{"compound": "H_i defect in amorphous In-Zn oxide, cation ratio In:Zn = 1:3", "system": "averaged across sites", "method": "HSE06", "remark": "a learned potential made the glass; not checked against measurements; in r2SCAN it would probably ionise first at some sites; a larger cell would probably lower r2SCAN's barrier at some sites", "minimum single-hop migration barrier of H among metal sites, q = -1 [eV]": 0.69}
{"compound": "interstitial H in amorphous Ga-Zn oxide (Ga:Zn = 1:2)", "system": "mean over sites", "method": "HISS", "remark": "a learned potential made the glass; not checked against measurements", "minimum single-hop proton migration barrier to another O, q = +1 [eV]": 0.69}
{"compound": "interstitial H in amorphous In-Ga-Zn oxide (In:Ga:Zn = 1:3:6)", "system": "mean over sites", "method": "r2SCAN", "remark": "a learned potential made the glass; not checked against measurements; in r2SCAN it would probably ionise first at some sites", "minimum single-hop migration barrier of H among metal sites, q = -1 [eV]": 0.74}
{"compound": "O vacancy that has trapped two H in amorphous In–Ga–Zn oxide of composition In:Ga:Zn = 2:1:1", "system": "averaged across sites", "method": "HSE06 (relaxed in HSE06)", "remark": "a learned potential made the glass; not checked against measurements", "minimum single-hop migration barrier of H among metal sites, q = 0 [eV]": 0.54, "minimum single-hop activation energy for 2 M–H → M–H + OH (q = 0) [eV]": 1.00}
{"compound": "interstitial H in a non-crystalline In-Ga-Zn mixed oxide (In:Ga:Zn = 3:1:1 by moles of metal)", "system": "averaged over 4 sites with the hydroxyl O coordinated by 2 In and 1 Zn", "method": "HSE06", "remark": "a learned potential made the glass; not checked against measurements", "minimum single-hop proton migration barrier to another O, q = +1 [eV]": 0.60}
{"compound": "hydrogen interstitial (H_i) in low-density amorphous InGaZnO4, density 4.75 g/cc", "system": "mean over 3 sites with 3 In around the hydroxyl's O", "method": "HSE06", "remark": "a learned potential made the glass; not checked against measurements", "minimum single-hop proton migration barrier to another O, q = +1 [eV]": 0.65}
{"compound": "H_i defect in amorphous In-Zn oxide, cation ratio In:Zn = 1:1", "system": "averaged across sites", "method": "HSE06 (relaxed in HSE06)", "remark": "a learned potential made the glass; not checked against measurements; in r2SCAN it would probably ionise first at some sites; a larger cell would probably lower r2SCAN's barrier at some sites", "minimum single-hop migration barrier of H among metal sites, q = -1 [eV]": 0.81}
{"compound": "interstitial H in a non-crystalline In-Ga-Zn mixed oxide (In:Ga:Zn = 3:2:1 by moles of metal)", "system": "averaged across sites", "method": "DD-PBE0", "remark": "a learned potential made the glass; not checked against measurements", "minimum single-hop proton migration barrier to another O, q = +1 [eV]": 0.67}
{"compound": "molecule of H2 occupying an interstice in an amorphous oxide of In and Ga in the atomic ratio 1:2", "system": "mean across sites adjacent to voids", "method": "r2SCAN", "remark": "a learned potential made the glass; not checked against measurements", "lowest single-step barrier for H2 → M–H + OH (q = 0) [eV]": 0.69, "barrier height of the easiest single hop of H2 to a new site, charge state 0 [eV]": 1.04}
{"compound": "V_O in a-In-Ga-Zn-O (In:Ga:Zn = 1:1:4)", "system": "averaged across sites", "method": "r2SCAN", "remark": "a learned potential made the glass; not checked against measurements", "Ea,min (single vacancy hop, q = +2) [eV]": 0.59}
{"compound": "H_i defect in amorphous Ga-Zn oxide, cation ratio Ga:Zn = 1:5", "system": "averaged across sites", "method": "DD-PBE0", "remark": "a learned potential made the glass; not checked against measurements", "minimum single-hop proton migration barrier to another O, q = +1 [eV]": 0.79, "minimum single-hop migration barrier of H among metal sites, q = -1 [eV]": 0.84}
{"compound": "an O vacancy holding one H in amorphous In-Ga-Zn oxide (In:Ga:Zn = 1:4:1)", "system": "mean over sites", "method": "HSE06 (relaxed in HSE06)", "remark": "a learned potential made the glass; not checked against measurements", "minimum one-step migration barrier of H from a metal cation to a lattice oxygen, giving OH, in the +1 charge state [eV]": 1.33, "minimum single-hop migration barrier of H among metal sites, q = +1 [eV]": 2.00}